Computed values

Formula & Space group & Case & Functional & Remark & Result \\
\hline
α-quartz silica & P3_221 & C–Na defect pair (C_Si–Na_i), charge +1, C1 symmetry, local vibrational mode: the 2nd highest of 5, in a phonon gap & PBEsol at r²SCAN's lattice & its lab check passed, but had no case like this & harmonic wavenumber 976 cm-1 \\
diamond cubic silicon & - & Al–O defect pair (Al_Si–O_i), charge +1, C2v symmetry, local vibrational mode: the 3rd highest of 3 & HSE06 at r²SCAN's lattice & - & harmonic wavenumber (64-site cell, one k-point) 559 cm-1 \\